1. ordered Rb1.5Na0.5CrO4 (space group P-3m1, trigonal): HSE06 calculated band gap 4.54 eV
2. Ga3YN4 (space group Cm, monoclinic): HSE06 calculated band gap 2.49 eV